Rh₄ScSn₆ [I-42m] by r2SCAN => electric field gradient (EFG) V_zz at scandium nuclei 2.45 ×10²¹ V/m², η of the EFG at Sc 0.00, Sc quadrupolar coupling constant C_Q (absolute value) 13.1 MHz, highest Sc NQR frequency 2.80 MHz, electric field gradient (EFG) V_zz at rhodium nuclei -3.57 ×10²¹ V/m², η of the EFG at Rh 0.59
Ni₃Rh₂ [I4/mmm] by r2SCAN => R(450 nm) 71 %, R(550 nm) 69 %, R(633 nm) 74 %, R(650 nm) 74 %
La6N2Se3S [C2/m] by r2SCAN => ρλ along the worst axis 43.5 ×10⁻¹⁶ Ω m²
C₂Hf₄N [C2/m] by r2SCAN => stiffness matrix element C44 127 GPa, stiffness matrix element C55 120 GPa, stiffness matrix element C66 137 GPa, stiffness matrix element C15 32.6 GPa, stiffness matrix element C25 -23.8 GPa, stiffness matrix element C35 -28.3 GPa